Simulation summary

NiMn2Se4 in Fd-3m | LDA | DOS near EF (about ±0.4 eV): 0.674 states/eV per atom | spin polarization near EF: -5.24 % | maximum local spin moment: 2.878 μ_B